Calculated properties

r2SCANh run on hexagonal Al₂NP [P6̄m2, No. 187] finished: calculated band gap = 1.4 eV